Ca2TiWO6 (space group P21/c), (111) surface by r²SCAN+U → H adsorption energy at an anion site -0.05 eV
Zr3Ge2 (space group P4/mbm), (221) surface by r²SCAN+rVV10 → surface energy γ 2.09 J/m2
CaF2-type Al2Pt by r²SCAN+rVV10 → mass per unit volume 8.09 g cm⁻³, energy relative to competing phases -17 meV atom⁻¹, cohesive energy (E_coh) 5.46 eV per atom, D(E_F) 0.38 per eV per atom [experiment: density = 7.963 g/cm³ (X-ray)]
Ba3ZnB5O14P (space group Pmn21) by r²SCAN+rVV10 → total magnetic moment per atom 0.00 μB/atom
TlCaCl3 (space group Cmcm) by r²SCAN+rVV10 → mean atomic volume 27.6 A^3/atom
lithium tantalum oxide (Li7TaO6) (space group P1) by HSE → theoretical energy band gap 6.18 eV
InHgAsSe (space group R3m) by r²SCAN → mean atomic volume 29.0 A^3/atom
SnGeS2 (space group Pmc21) by r²SCAN, without spin-orbit coupling, at 300 K → m*_DOS,e 1.02 m_e, density of states effective mass of holes m_dh 0.63 m_e